First-principles data

alpha-quartz SiO2 in P3221, S on O's site next to Sn on Si's site, net spin 0 μB at charge +2 and 1 μB at charge +1, in a metastable form at charge +1; DD-r2SCAN (remark: it has rearranged away from the named sites; one charge is never the lowest (negative U); one vibration describes it poorly; such barriers missed their lab check, and real ones can be far lower); classical hole trapping barrier from configuration-coordinate potential energy curves, defect charge +1 before capture 1.18 eV; Marcus barrier for hole capture in charge state +1 0.27 eV
reaction Al(EtCp)(CH3)2* → Al(EtCp)(CH3)* + CH3* on Al/Ru-terminated RuAl(110); rev-vdW-DF2; breaking Al-C bond distance at the TS 2.38 Å; magnitude of the imaginary frequency at the transition state in the rigid-slab approximation 67 cm⁻¹; net Bader charge of the adsorbate at the transition state -0.26 e; ΔE_ZPE‡ for the forward reaction 0.01 eV
Si(100)-(2×1), with one NH2 and one H on each dimer, and every NH2 on the same side of the row, surface N atom (bonded to 2 H and Si, and to Si of the adsorbate; level with the adsorbate-free surface's top heavy atom) beside intact adsorbed SiCl4, coverage 0.85 per nm²; r2SCAN ΔSCF on r2SCAN+rVV10 geometries (remark: its lab check passed, but had no case like this); N 1s binding energy (referenced to the vacuum level of the adsorbate-free surface, calibrated to one measured line) 403.81 eV
bare GaN(10-10), reaction PH3(g) → PH2* + H* (dissociative adsorption; PH2 goes to the Ga atom and H to the N atom) at two top atoms that face each other across a trough (bare Ga and bare N), periodic surface cell, 1.32 nm²; rev-vdW-DF2//r2SCAN+rVV10 (remark: r2SCAN+rVV10 missed its lab check on barriers); activation barrier from the adsorbed state 0.25 eV; energy of the transition state above the separated reactants -0.67 eV; ΔE‡_rev 1.04 eV